formula, symmetry, system, method, remark, result
amorphous In-Ga oxide (In:Ga = 1:2), -, "In atom (neighbours O at 2.02, 2.16, 2.18, 2.20, 2.26 and 2.51 Å; nearest metal Ga at 3.11 Å), defect-free, quenched sample 5", HSE06 ΔSCF on r2SCAN geometries, not checked against measurements; a learned potential made the glass, ΔBE(In 3d) relative to the In mean in the defect-free film 0.04 eV
interstitial O in amorphous Ga-Zn oxide (Ga:Zn = 1:1), -, "at a site where it rests at charge 0 as a peroxide ion, with O bonded to Zn at 1.96 Å, Zn at 2.07 Å, and O bonded to Zn at 2.03 Å, Zn at 2.16 Å, Zn at 2.19 Å, Zn at 2.42 Å, Fermi level at the conduction band minimum, against ½O2", HISS, "a learned potential made the glass; not checked against measurements, and a related check on crystals missed; one site in one model; may include the glass's own relaxation", ΔE_f (charge 0) 0.69 eV; ΔE_f (charge -2) -3.09 eV
bare Ag(111) surface, -, "ordered monolayer of the carboxylic acid C13H23F3O2 (R-COOH → RCOO* + ½ H2, R = 12,12,12-trifluorododecyl), 4.63 molecules per nm², 1 per cell", rev-vdW-DF2, not checked against measurements, "per-molecule reaction energy ΔE_r (from the uncoated surface and gaseous reactant, ΔE_r < 0 favorable) -1.17 eV; grafting energy per unit area from the vapour onto the ungrafted surface (negative = favourable) -5.4 eV/nm²; work function of the bare surface 4.77 eV"
In-Zn-O in the amorphous phase (In:Zn at. ratio 5:1), -, "Zn atom (bonded to 4 O; 2.29 Å from the defect) at an O vacancy (charge +2; the missing O was bonded to 1 In and 2 Zn; nearest metals In at 2.2 Å, Zn at 2.3 Å, Zn at 2.5 Å, In at 3.2 Å and In at 3.7 Å)", DFT-r2SCAN, such values missed their lab check; a learned potential made the glass, ⁶⁷Zn quadrupole coupling C_Q (eQV_zz/h) 39.2 MHz; η (EFG) 0.48
2Ga+1Al-backed N dangling-bond trap near Si3N4 on polar-face Al0.25Ga0.75N, -, "1.1 Å into the Al0.25Ga0.75N from interface 2, the N face, (000-1), of Al0.25Ga0.75N against Si3N4", TASK, one site in one model; the same calculation in HSE06 failed its lab check on Si and SiC, thermodynamic charge transition level ε(0/-1) referenced to the Al0.25Ga0.75N valence band maximum 1.05 eV
interstitial F hopping along the (101) twin boundary in C54-type TiSi2, -, with a the shortest axis and c the longest, DFT-r2SCAN, not checked against measurements; some host atoms leave their sites in the lowest form, "ΔE_seg (reference: same defect in bulk TiSi2, negative = segregation favored) -0.33 eV"
"(100) face of germanium in the 2×1 reconstruction, with each dimer passivated by one SH and one H and SH confined to one side of the row", -, "etch step (*Ge)2(*GeH)Ge(SH) + HBr(g) → (*Ge)2(*GeH)GeBr + H2S(g) (HBr replacing SH), at the Ge that starts bonded to S at 2.27, Ge at 2.45, Ge at 2.46 and Ge at 2.51 Å, whose 2.27 Å bond breaks, 1.28 nm² cell", transition-state theory on RPBE//r2SCAN+rVV10, r2SCAN+rVV10 missed its lab check on barriers, common logarithm of the rate in s⁻¹ per empty site for crossing the barrier from the gas at 1 Torr and 25 °C -12.7; common logarithm of the rate in s⁻¹ per empty site for crossing the barrier from the gas at 1 Torr and 250 °C -6.3; common logarithm of the rate in s⁻¹ per empty site for crossing the barrier from the gas at 1 Torr and 600 °C -2.9
O migration at Ti(0001) (toward the bulk), -, "1.9 O atoms/nm², from its most stable site up to 2.15 Å deep to that 2.15 to 4.3 Å deep", r2SCAN+rVV10 + harmonic transition-state theory on rescaled rev-vdW-DF2 geometries and vibrations, "the same calculation in rev-vdW-DF2 missed its lab check; magnetic, but relaxed without spin; a lower route may have been missed", lg(k/s⁻¹) at 200 °C -3.9; lg(k/s⁻¹) at 300 °C -0.9; lg(k/s⁻¹) at 400 °C 1.2
freestanding 6-cation-layer (001) slab cleaved from bulk C2/m β-Ga2O3, -, "indexed on a 12.2 × 3.0 × 5.8 Å cell, at -2% biaxial strain, bare", r2SCAN+rVV10, not checked against measurements, "surface energy per unit area (mean of both faces, relative to the equally strained crystal) 1.88 J/m²; energy relative to the bulk β (C2/m) phase without strain 369.8 meV per cation"
intermetallic Cu3Sn, "Pmmn, no. 59", "D0a structure, axes b < c < a, in tension along [001], other stresses relaxed", DFT-r2SCAN, -, lateral strain ε_lat normal to the plane containing the load axis and [100] at 15% longitudinal tensile strain -4.9 %; lateral strain ε_lat normal to the plane containing the load axis and [100] at 16.2% longitudinal tensile strain -5.1 %; lateral strain ε_lat normal to the plane containing the load axis and [100] at 17.5% longitudinal tensile strain -5.3 %
HfO2, Pca21, "Al on Hf's site next to Ta on Hf's site, charge +1, spin 1/2, about C1 symmetry, nucleus: O with 1 Al at 1.95 Å and 2 Hf at 2.33 to 2.46 Å, with the most spin", DFT-HSE06, the electron may be partly the host's own, ¹⁷O Fermi contact term -49.1 MHz; ¹⁷O anisotropic hfi parameter (A∥ − a)/2 -119 MHz; ¹⁷O quadrupole coupling constant -12.8 MHz; quadrupole asymmetry parameter 0.31; Voronoi spin population of the atom 0.787 electrons; integrated s spin density inside the atomic PAW sphere 0.012 electrons
bixbyite In2O3, Ia-3, "Sn on In's site next to a vacancy of O, on the In site with 6 O neighbours at a mean 2.19 Å, net spin 0 μB at charge +3 and 1 μB at charge +2", DFT-r2SCAN, one charge is never the lowest (negative U); the pair isn't bound at some charges; this method missed its lab check, (3+/2+) triple donor level above the valence band 1.36 eV; (3+/2+) triple donor level below the conduction band 0.31 eV
gaseous IrCp(NH3), -, name: ammine(cyclopentadienyl)iridium, CCSD(T)//ωB97X-D3(BJ), not checked against measurements, VIE 5.69 eV; IP_ad 5.67 eV; adiabatic EA (anion rearranges during geometry optimization) 0.35 eV; vertical detachment energy of the rearranged anion 0.90 eV
polar o-ZrO2 with 6.25% of the cations replaced by Mg and 3.12% of the O sites left vacant as compensation, -, "(001) film at 0% biaxial strain, one quasi-random Zr30Mg2O62 cell, uniform polarization reversal with the polar and spacer layers swapping roles", DFT-r2SCAN, not checked against measurements; the polar phase is strongly distorted, "activation barrier for ferroelectric switching 29.0 meV per formula unit; energy of the polarization-reversed state with respect to the starting state, for a fixed dopant arrangement 25.5 meV per formula unit; spontaneous polarization P_s (half the switched charge along c) 40.5 μC cm⁻²"
gas-phase reaction ZrCl3(OSiH3) → ZrCl2(OSiH3) + Cl, -, -, a collision-limit estimate on ωB97M(2)//PBE0-D3(BJ), not checked against measurements, "log10(k∞,max/s⁻¹) at 200 °C -35.7; log10(k∞,max/s⁻¹) at 300 °C -26.4; log10(k∞,max/s⁻¹) at 400 °C -19.9"
freestanding (001)-oriented monoclinic HfO2 (P21/c) thin film with a thickness of 6 cation layers, -, "2×1 cell, bare, doped with 1 Ta for Hf and 1 N for O per 53 Å² cell, dopants in the middle layers", r2SCAN+rVV10, not checked against measurements; the k-mesh can miss a band edge, ionization energy (IE) on the side with the higher vacuum energy 7.40 eV; ionisation energy on the lower-vacuum-level side 7.17 eV; electron affinity χ on the side with the higher vacuum level 3.64 eV; electron affinity E_ea of the termination with the lower vacuum energy 3.41 eV; theoretical E_g (counting any surface states) 3.76 eV
"diamond(111), with one H on each top C atom, after adsorbing 1.1 HF per nm²", -, 0.88 nm² cell, r2SCAN+rVV10, "a rebuilt layer, which a real surface needn't reach; from a provisional projection; this coverage is unstable against its neighbours, or a lower structure was missed", "F-C ICOHP (avg.), added F attached to 1 C -9.79 eV; mean F-C bond order (ICOBI) for added F bonded to 1 C 0.79"
lead zirconate titanate 50/50, "R3m, no. 160", Mn substitutional on Zr, DD-RSH-CAM, -, "shortest Mn–O bond length, q = -2 2.07 Å; displacement of Mn from the lattice site in charge state -2 0.15 Å; shortest Mn–O bond length, q = -3 2.07 Å; displacement of Mn from the lattice site in charge state -3 0.14 Å"
hafnium zirconate, "Pc, no. 7", "La substitutional on Zr paired with a W substitutional on Hf, polar orthorhombic phase, Hf and Zr in alternate (001) planes, charge -2, spin 3/2, about C1 symmetry, nucleus: Zr with 7 O at 2.05 to 2.25 Å, 3.38 Å from the atom with the most spin", DD-PBE0 on HSE06 geometries, not checked against measurements, ⁹¹Zr quadrupole coupling constant C_Q -15.9 MHz
diplatinum silicide, "I4/mmm, no. 139", "isolated 0.4 nm thick (001) slab, 3 atomic layers, both faces Si-terminated, 300 K, current along [010]", RPBE on rescaled r2SCAN geometries, not checked against measurements, conductance per unit width in the ballistic limit 1.57 G₀/nm; G_ballistic/A 0.302 ×10¹⁵ S/m²; (G_bal/A)/(G_bal/A)_bulk 0.617; electrical conductivity normalized to the bulk value for the same constant relaxation time 0.479
a single Mn adatom on Ru(0001) under 1.5% of biaxial compression, -, -, transition-state theory on r2SCAN+rVV10, not checked against measurements, Γ_hop per path in the easiest direction at 25 °C 1.1e+10 s⁻¹; Γ_hop per path in the easiest direction at 100 °C 3.3e+10 s⁻¹
amorphous InGaZnO_x (In/Ga/Zn molar ratio 5/1/3), -, "random O atom, defect-free", r2SCAN with a full core hole, such values missed their lab check; a learned potential made the glass, "E_centroid (O K-edge XAS, 528–548 eV, 1 eV broadening, calibrated to expt. ZnO peak, avg. of 48 sites) 538.43 eV; lowest O K-edge XAS centroid among 48 sites (528–548 eV window, 1 eV broadening, aligned to the experimental peak of ZnO) 537.93 eV; center of gravity of the O K-edge absorption spectrum between 528 and 548 eV (broadened by 1 eV, calibrated against the measured peak of ZnO, highest of 48 sites) 538.90 eV; 1σ(E_centroid) for O K-edge XAS over 48 sites 0.24 eV; site-averaged O K-edge NEXAFS centroid for the 6 atoms with a first coordination shell of 2 In and 1 Ga (528–548 eV window, 1 eV broadening, calibrated to the experimental peak position of ZnO) 538.51 eV"
"Si0.5Ge0.5(100), with OH on each dimer's Si and H on its Ge, on alternate sides of the row", -, "Cl atom (bonded to H and 3 F) of intact adsorbed ClF3, coverage 0.82 per nm²", PBEsol ΔSCF on r2SCAN+rVV10 geometries, "one random arrangement of the alloy; at best metastable, as a reacted form is lower; less sure, as electrons probably drifted into a level that the hole pulls down", "Cl 2p3/2 core ionization energy (relative to the vacuum level of the surface with no adsorbate, calibrated using one experimental peak) 206.19 eV"
4H-SiC(0001) slab whose top Si atoms each carry one OH, -, "ordered monolayer of the aminosilane C16H34F3NSi (O-H* + R-SiMe2(NMe2) → O-SiMe2R* + HNMe2, R = 12,12,12-trifluorododecyl), 2.44 molecules per nm², 1 per cell", rev-vdW-DF2, not checked against measurements; on the hexagonally stacked one of this polytype's two terraces, "per-molecule reaction energy ΔE_r (from the uncoated surface and gaseous reactant, ΔE_r < 0 favorable) -0.97 eV; grafting energy per unit area from the vapour onto the ungrafted surface (negative = favourable) -2.4 eV/nm²"
aluminium nitride, -, "Ca substitutional on Al paired with a vacancy on the N sublattice, charge +1, spin 1/2, about Cs symmetry, nucleus: N with 4 Al at 1.85 to 1.93 Å, 1.85 Å from the atom with the most spin, mean of 2 alike", PBEsol on HSE06 geometries, -, isotropic hyperfine parameter A_iso of ¹⁴N 4.74 MHz; ¹⁴N dipolar HFCC A_dip (A∥ = A_iso + 2A_dip) 1.00 MHz; ¹⁴N nuclear quadrupole coupling constant 0.54 MHz; Voronoi spin population of the atom 0.020 electrons
α-aluminium oxide, -, "Si substitutional on Al, net spin 1 μB at charge 0 and 0 μB at charge -1, in a metastable form at charge 0", DD-r2SCAN, it has rearranged away from the named sites; one charge is never the lowest (negative U), total mass-weighted distortion ΔQ (0/-1) 1.91 amu^½ Å; largest single-atom relaxation between charge states 0 and -1 0.18 Å
"Ge dangling bond, two Ge and one Si backbonds, near the SiO2/Si0.25Ge0.75(001) interface with relaxed Si0.25Ge0.75", -, "0.5 Å into the Si0.25Ge0.75 from interface 2, total charge 0, reaction: Ge-H → bare Ge + H in a nearby bond", RPBE, one path at one site in one model; the same calculation in HSE06 missed its lab check, total-energy change from initial to final state 1.19 eV
α-cristobalite SiO2(101) with 4.9 single silanols per nm², -, "band of the Si-O stretch of OH bonded to Si (mixed with the bend of OH bonded to Si; antisymmetric Si-O stretch of OH bonded to Si; 5 modes per cell) at the reacting site before the step Si-O-H* + HfCl4 → Si-O-HfCl3* + HCl (earlier: SiCl4 binds at O-H and loses Cl as HCl, then H2O replaces the grafted group's Cl with OH, releasing HCl (three times)), 1.6 nm² cell", rev-vdW-DF2, -, mean length of the bonds involved in the stretch 1.644 Å
amorphous InGaZnO_x (In/Ga/Zn molar ratio 3/1/1), -, "O atom (neighbours Ga at 1.87 Å (which has 5 O), In at 2.03 Å (5 O), In at 2.03 Å (6 O)), defect-free, quenched sample 7, 1 eV broadening, energy scale calibrated to ZnO's measured peak", r2SCAN with half a core hole, not checked against measurements; a learned potential made the glass, "O K-edge absorption cross section at the 1st of 4 peaks 0.86 Mb; σ_peak (O K-edge, 2nd of 4 peaks) 0.65 Mb; maximum cross-section of the 3rd of 4 peaks in the O K-edge absorption spectrum 1.12 Mb; photoabsorption cross-section σ at O K-edge peak 4 of 4 0.46 Mb"
Ni substituting for one Al atom at a depth of 2.9 Å in Al-terminated NiAl(100), -, -, r2SCAN+rVV10 on rescaled rev-vdW-DF2 geometries, the same calculation in rev-vdW-DF2 missed its lab check on pure metals, energy of segregation from the corresponding site 5.7 Å deep to this site (negative if favorable) -0.26 eV
amorphous InGaZnO_x (In/Ga/Zn molar ratio 2/3/1), -, "In atom (neighbours O at 2.07, 2.09, 2.14, 2.15 and 2.46 Å; nearest metal In at 3.27 Å; 4.1 Å from the defect) at an O vacancy with one H 3.0 Å away (charge 0; as H on metal; the missing O was bonded to 2 Ga and 1 Zn; the metals nearest to the vacant site are Zn at 2.1 Å, In at 2.1 Å, In at 2.5 Å, Ga at 3.2 Å and Ga at 3.6 Å)", HSE06 on r2SCAN geometries, not checked against measurements; a learned potential made the glass; this method's Ga and In couplings were 30 to 70% too small in two measured radicals; the isotropic part lacks core polarization; this form is never the stable one in HSE06, isotropic hyperfine constant A_iso of ¹¹⁵In 84.1 MHz; principal ¹¹⁵In hyperfine coupling constant of least magnitude 83.4 MHz; principal hyperfine parameter A_ii of ¹¹⁵In (second largest in magnitude) 83.5 MHz; A_max(¹¹⁵In) (hyperfine principal value of largest magnitude) 85.2 MHz
oxygen vacancy in amorphous In–Ga–Zn–O (In:Ga:Zn = 1:1:2), -, -, DD-PBE0, a learned potential made the glass; not checked against measurements; in r2SCAN it would probably ionise first at most sites; a larger cell would probably lower r2SCAN's barrier at most sites, "σ_sites of the minimum single-hop vacancy hopping barrier, q = 0 0.62 eV"